DFT results

(101)-oriented alpha-cristobalite SiO₂ with 4.9 Q3 Si-OH surface sites per nm², band of the Si-O stretch of OH bonded to Si (mixed with the motion of the slab's own bonds; bend of OH bonded to Si; the higher in wavenumber of 2 such; 8 modes per cell) at the reacting site before the step O-MoOCl3* + H → O-MoOCl2* + HCl (earlier: MoOCl4 binds at O-H and loses Cl as HCl), 1.6 nm² cell by PBEsol (remark: such values missed their lab check in r2SCAN+rVV10) => intensity-weighted mean harmonic frequency 938 1/cm